Computed values

We ran r2SCAN on SrCaZn in P4/mmm and found that its bare intraband plasma frequency ħω_p is 4.01 eV, its lowest plasmon energy is 9.38 eV, its localized surface plasmon resonance quality factor −ε_1/ε_2 at 633 nm is 1.4, its solar-weighted absorptance of an optically thick sample is 31 %, its visible light transmittance of a 10 nm film is 55 % and its width of the hyperbolic region is 0.00 eV. When Nb5W4Mn in P4/mmm, #123 is calculated with r2SCAN, the NN Nb–Mn separation is 2.75 Å and the NN Nb–W separation is 2.77 Å. When ScPd3Sn in Cmcm, #63 is calculated with r2SCAN, the avg. Bader vol. (Sc) is 10.3 Å3, the avg. Bader vol. (Pd) is 18.8 Å3 and the avg. Bader vol. (Sn) is 17.9 Å3. When Ra2VS4 in P2_1/m, #11 is calculated with r2SCAN+rVV10, the formation energy relative to the convex hull is 0.0 meV per atom, the cohesion energy is 4.79 eV atom⁻¹, the ρ_calc is 5.25 g/cc and the formation energy with SOC is -1.844 eV atom⁻¹. When Y(HF)(BF4)2F in P21/m is calculated with r2SCAN, the V/N is 11 Å^3/atom. We ran r2SCAN on SrRh2Ga5 in Immm, #71 and found that its NN Rh–Ga separation is 2.37 Å and its NN Sr–Ga separation is 3.35 Å. When La2RhZn6 in P-3m1 is calculated with r2SCAN, the interband ε_2 at 0.5 eV is 69, the interband ε_2 at 0.75 eV is 54, the interband ε_2 at 1 eV is 40, the interband ε_2 at 1.25 eV is 35, the interband ε_2 at 1.5 eV is 31 and the interband ε_2 at 2 eV is 20. When BaInGe2Se6 in C2/c, #15 is calculated with r2SCAN+rVV10, the Ba 5d contribution to N(E_F) in states per eV per Ba atom is 0.060, the In 5s contribution to N(E_F) in states per eV per In atom is 0.23, the In 5p contribution to N(E_F) in states per eV per In atom is 0.023, the Ge 4s contribution to N(E_F) in states per eV per Ge atom is 0.19, the Ge 4p contribution to N(E_F) in states per eV per Ge atom is 0.13 and the Se 4p contribution to N(E_F) in states per eV per Se atom is 0.19. When Rb2Sr2IrO6 in C2/m, #12 is calculated with r2SCAN, the mean atoms-in-molecules (AIM) charge on Rb is 0.85 e, the mean atoms-in-molecules (AIM) charge on Sr is 1.59 e, the mean atoms-in-molecules (AIM) charge on Ir is 2.21 e and the mean atoms-in-molecules (AIM) charge on O is -1.18 e. We ran r2SCAN+rVV10 shifted to the HSE06 gap on Gd6CoCl10 in P-1, #2 and found that its real part of the refractive index at 589 nm with the electric field 26° off the a axis is 1.98, its RI at 589 nm (vibration direction 45° from b) is 2.25 and its RI at 589 nm (vibration direction 51° from b) is 2.40. We ran r2SCAN+rVV10 shifted to the HSE06 gap on ordered In0.875Al0.125P in F-43m, #216 and found that its absorption coefficient at 589 nm from direct transitions is 3.5 per μm and its photovoltaic efficiency limit of a 0.5 μm film from direct optical transitions is 26.9 %. We ran r2SCAN on TiRuRhIn in F-43m, #216 and found that its V/N is 15 Å^3/atom.